Computed values

Crystal  Symmetry  System  Method  Result
Ge₃MoSi₃W₂  Cm, #8  ε_[001] = +0.75%, uniaxial  PBEsol  a 8.007 Å; b-axis lattice constant 4.598 Å; lattice constant c 8.043 Å; crystal density 9.943 g/cc; mean distance to the closest neighbouring atom 2.622 Å; smallest first-neighbour distance of tungsten 2.612 Å
Ag₃Li₄NaS₄  P4̄3m, #215  -  PBE  a 6.057 Å; crystal density 3.755 g/cc; mean distance to the closest neighbouring atom 2.611 Å; smallest first-neighbour distance of lithium 2.587 Å; longest Li–neighbour distance in the first coordination sphere 2.635 Å
Bi₃SbTe₆  R3m, #160  -1.5% isotropic strain within the (0001) plane  r2SCAN+D3(BJ)  a 4.300 Å; lattice constant c 63.55 Å; crystal density 7.414 g/cc; mean distance to the closest neighbouring atom 3.066 Å; smallest first-neighbour distance of tellurium 2.998 Å; longest Te–neighbour distance in the first coordination sphere 3.240 Å
Al₁₀NbW  R3̄, #148  -  r2SCAN  a 4.947 Å; lattice constant c 26.34 Å; crystal density 4.876 g/cc; mean distance to the closest neighbouring atom 2.711 Å; smallest first-neighbour distance of aluminum 2.704 Å; longest Al–neighbour distance in the first coordination sphere 2.919 Å